DFT results

crystal  system  functional  remark  zero-point correction to the forward barrier (with hydrogen) [eV]  zero-point correction to the forward barrier (with deuterium) [eV]  zero-point correction to the reverse barrier (with hydrogen) [eV]  zero-point correction to the reverse barrier (with deuterium) [eV]  zero-point correction to the reaction energy (with hydrogen) [eV]  zero-point correction to the reaction energy (with deuterium) [eV]
non-defect Si-O bond near the interface of a-InGaZnO$_4$ covered by a-SiO$_2$  0.4 Å into the amorphous InGaZnO4 from interface 1, total charge 0, reaction: Si-O + H2 → Si-H + H-O  DFT (r2SCAN)  one path at one site in one model; only H's modes are counted; not checked against measurements  -0.014  -0.010  -0.121  -0.085  0.107  0.076